compound  case  theory  remark  result
Si vacancy with added 2 H near the interface of pseudomorphic Si0.75Ge0.25 on Si(001)  3.4 Å deep in Si, measured from interface 1  HSE06 hybrid DFT  one site in one model; this method missed its lab check  A_iso(29Si) of the atom with the highest spin population, q = +1 -206.3 MHz
V_O near the interfaces of a Hf0.5Zr0.5O2/SiO2 bilayer on Si(001)  Si(001)/a-SiO2, lower interface (#4), 1.0 Å into the SiO2, bonded to 2 Si  HSE06 hybrid DFT  one site in one model; this method missed its lab check  A_iso(29Si) of the atom with the highest spin population, q = +1 -495.3 MHz
O vacancy in the vicinity of the a-SiO2/a-Y2O3 interface  layer: amorphous SiO2, distance from interface 1: 3.0 Å, bonded atoms: 2 Si  HSE06 hybrid DFT  one site in one model; this method missed its lab check  A_iso(29Si) of the atom with the highest spin population, q = +1 -228.7 MHz
regular Si-Si bond site with fluorine added near the interface between SiO2 and a (001)-oriented Si substrate (model 2)  1.9 Å deep in Si, measured from interface 1  HSE06 hybrid DFT  one site in one model; this method missed its lab check  A_iso(29Si) of the atom with the highest spin population, q = 0 -493.0 MHz
a Si vacancy near the interface of ZrO2/SiO2 on Si(001)  1.7 Å into the Si from interface 1, the upper (001) face of Si against SiO2, at a site bonded to 4 Si  HSE06 hybrid DFT  one site in one model; the defect moves or rebonds away from this site; this method missed its lab check  A_iso(29Si) of the atom with the highest spin population, q = +1 -271.4 MHz